DFT results

CsKAlF5 (cesium potassium aluminum fluoride) [Pmmm, orthorhombic] by r2SCAN meta-GGA → volume 18.3 Å³/atom
Hg3Se2Br2 [I2_13, cubic] by HSE06 hybrid DFT → computed least direct gap 2.65 eV; vs experiment: Hg3Se2Br2 (C2/m): band gap = 2.22 eV (direct)